Relaxed structures from a DFT study of interstitial O in amorphous Ga-Zn oxide (Ga:Zn = 1:5)

They can include metastable forms and reference structures, such as a clean host or a free molecule. Learned potentials proposed many of the starting structures, and made any amorphous part.

A periodic cell (Ga12O79Zn60, charge -2), relaxed in HSE06:
151
Lattice="12.2873 0 0 0 12.2873 0 0 0 12.2873" pbc="T T T"
Zn 10.143 3.333 0.041
O 7.131 8.535 0.035
O 9.83 6.976 0.137
Zn 8.294 0.542 0.189
O 1.065 6.311 0.34
O 4.951 10.944 0.474
Zn 3.609 9.739 0.606
Zn 2.01 12.127 0.586
Zn 11.448 0.658 0.772
O 8.816 2.261 0.949
O 3.46 1.137 1.016
Zn 8.803 5.532 1.048
O 4.221 6.097 0.979
O 12.058 8.974 0.979
O 1.749 3.533 1.288
Zn 9.231 10.283 1.342
Zn 2.438 5.309 1.391
Zn 1.261 7.85 1.391
O 7.63 11.444 1.389
O 10.617 4.736 1.483
Zn 5.565 4.8 1.728
Zn 10.622 7.779 1.705
O 10.551 11.604 1.784
O 2.828 8.693 1.905
Zn 4.656 12.156 1.908
O 7.195 5.945 1.96
Zn 7.183 7.964 1.957
Zn 12.161 3.534 2.277
Zn 11.982 10.371 2.33
O 1.333 11.421 2.343
O 12.001 1.627 2.376
Zn 2.923 2.444 2.389
O 8.985 8.702 2.446
Zn 4.132 7.322 2.543
O 5.569 8.517 2.837
O 4.501 3.546 2.948
O 5.864 0.87 3.038
Zn 8.796 2.465 2.954
O 2.648 6.196 3.209
Ga 7.288 11.993 3.164
Zn 2.334 10.014 3.326
O 11.327 7.191 3.421
O 7.206 3.474 3.488
O 3.99 11.064 3.544
Zn 0.798 0.606 3.662
O 0.32 4.719 3.745
Zn 10.59 5.32 3.728
O 8.675 0.661 3.768
Zn 10.309 11.969 3.816
Ga 5.745 2.5 3.906
Zn 7.307 5.393 3.935
O 10.131 3.414 3.965
O 2.343 1.782 4.104
Zn 0.905 6.675 4.109
Ga 5.206 9.763 4.114
O 11.087 10.164 4.077
Zn 3.823 4.987 4.196
Zn 9.926 8.484 4.213
O 6.845 10.615 4.338
O 5.495 5.859 4.515
O 1.516 8.74 4.513
O 8.94 6.239 4.56
Zn 1.261 3.414 4.813
Zn 3.218 0.086 4.92
O 1.343 11.812 5.313
O 10.983 0.73 5.379
Zn 0.371 10.09 5.369
Ga 10.61 2.547 5.458
O 4.571 8.876 5.598
O 5.267 2.127 5.682
O 2.89 4.16 5.694
Zn 5.177 7.045 5.968
O 0.917 6.556 6.13
O 9.052 8.816 6.074
Zn 7.521 10.15 6.069
O 12.175 3.153 6.187
Zn 2.437 8.237 6.192
Zn 8.481 6.723 6.336
O 4.108 11.597 6.535
O 9.1 2.679 6.637
Ga 3.962 2.994 6.671
Zn 11.573 6.402 6.882
O 11.481 10.498 6.917
Ga 11.439 0.041 7.031
Zn 5.539 0.514 6.952
O 7.397 12.047 6.999
Zn 2.173 5.399 7.084
O 6.731 6.672 7.137
O 3.52 6.84 7.167
O 1.857 9.698 7.333
Zn 2.166 11.694 7.321
O 2.844 1.786 7.442
Zn 4.566 9.851 7.378
Ga 8.518 1.117 7.495
O 9.922 5.723 7.475
Ga 10.123 9.42 7.465
Zn 1.004 2.467 7.592
O 6.588 9.476 7.666
Ga 9.283 4.003 7.966
O 11.229 8.051 8.047
O 0.476 0.662 8.114
O 4.473 4.059 8.076
Zn 6.034 5.085 8.118
O 10.045 0.365 8.169
O 1.369 4.216 8.526
Zn 0.476 9.24 8.571
O 7.721 4.447 8.704
Zn 6.748 7.844 8.757
Zn 7.425 10.774 8.759
O 5.281 0.907 8.856
O 9.25 10.091 8.922
O 10.518 3.268 9.083
Zn 3.9 7.217 9.051
O 8.009 1.672 9.193
O 4.343 9.061 9.166
Zn 3.433 1.163 9.263
Zn 10.321 6.847 9.305
O 2.515 11.758 9.334
Zn 3.108 4.091 9.504
Zn 12.061 4.212 9.68
Zn 9.942 1.598 9.78
O 5.876 6.356 9.877
O 8.529 7.359 9.868
Ga 6.616 0.847 10.049
Zn 2.906 9.988 10.011
Zn 0.734 12.244 9.978
O 1.406 8.518 10.147
O 11.874 10.623 10.071
Zn 7.716 5.536 10.281
O 3.131 5.904 10.28
O 11.779 6.069 10.258
Ga 10.069 10.932 10.373
O 7.184 11.413 10.514
O 3.014 2.534 10.688
Zn 1.375 6.681 10.671
O 9.899 0.324 11.233
Zn 4.779 5.755 11.439
Ga 8.731 8.184 11.529
Zn 0.431 9.581 11.526
O 11.895 3.553 11.555
O 8.535 4.497 11.661
O 9.589 9.789 11.734
O 0.639 0.771 11.778
O 6.408 1.469 11.754
O 2.176 10.471 11.846
Zn 1.344 2.629 11.887
Zn 4.489 2.251 12.023
Zn 6.615 10.397 12.111
Zn 7.248 3.172 12.156
O 5.464 3.97 12.2
Zn 11.555 5.606 12.219
